r²SCAN+rVV10 run on one rhenium atom on free-standing monolayer 1H-MoS2 with one molybdenum vacancy, as adsorbed (remark: the spin state depends on the k-mesh) finished: Hirshfeld moment of Re = 0.24 μB, net spin moment = 1 μB